| Crystal | Case | Theory | Remark | Result |
|---|---|---|---|---|
| hydroxylated (-111) surface of monoclinic HfO₂ with 2.3 terminal and 2.3 bridging OH groups per nm² | C atom (in C8H8O2Ru; bonded to H, 2 C and Ru; one of 4 alike) of the adsorbed product of the step Ru(chd)(CO)3 → Ru(chd)(CO)2* + CO (chd = 1,3-cyclohexadiene), surface coverage 0.76 nm⁻² | r²SCAN+rVV10 | the product may have lower forms | bond length C-H 1.09 Å; shortest bond length C-C 1.45 Å; longest bond length C-C 1.52 Å; bond length C-Ru 2.13 Å; height above the adsorbate-free surface's top heavy atom 3.7 Å |
| dried a-SiO₂ with strained, exposed Si atoms and 1.4 free OH groups per nm² | C atom (bonded to H and 2 C; one of 5 alike) of intact adsorbed PhSH, surface coverage 0.69 nm⁻² | r²SCAN+rVV10 | one small patch, and a learned potential made the glass; the surface is metastable, as it has a lower form | bond length C-H 1.08 Å; bond length C-C 1.39 Å; height above the adsorbate-free surface's top heavy atom 0.8 Å |
| Ru(0001), with a quarter layer of O in hcp hollows (2×2) | C atom (in C14H17Ru; bonded to 2 H and 2 C; one of 2 alike) of the adsorbed product of the step Ru(EtCp)2 → C14H17Ru* + H* (Ru(EtCp)2 dissociates at a C-H bond of an ethyl's CH3), coverage 0.99 per nm² | r²SCAN+rVV10 | the product may have lower forms | bond length C-H 1.10 Å; shortest bond length C-C 1.50 Å; longest bond length C-C 1.52 Å; height above the adsorbate-free surface's top heavy atom 2.7 Å |
| bare Mo(110) surface | C atom (bonded to H, 2 C and Mo, and to Mo of the surface; C-C 1.44 to 1.48 Å, C-Mo 2.40 Å, C-surface Mo 2.55 Å; one of 2 alike) of intact adsorbed Mo(C6H6)2, surface coverage 0.89 nm⁻² | r²SCAN+rVV10 | partly dissociated, with a bond stretched by over 18%; at best metastable, as a reacted form is lower | bond length C-H 1.09 Å; height above the adsorbate-free surface's top heavy atom 2.7 Å |
| bare (0001) surface of α-Al₂O₃ | C atom (bonded to H, 2 C and Ru; one of 10 alike) of intact adsorbed RuCp2, surface coverage 0.73 nm⁻² | r²SCAN+rVV10 | - | bond length C-H 1.08 Å; shortest bond length C-C 1.42 Å; longest bond length C-C 1.43 Å; bond length C-Ru 2.19 Å; height above the adsorbate-free surface's top heavy atom 3.9 Å |
| pristine p(2×2)-reconstructed Si(100) with buckled dimers | C atom (bonded to 3 H and Si; one of 3 alike) of intact adsorbed SiMe3(OMe), surface coverage 0.85 nm⁻² | r²SCAN+rVV10 | at best metastable, as a reacted form is lower | bond length C-H 1.09 Å; bond length C-Si 1.85 Å; height above the adsorbate-free surface's top heavy atom 3.0 Å |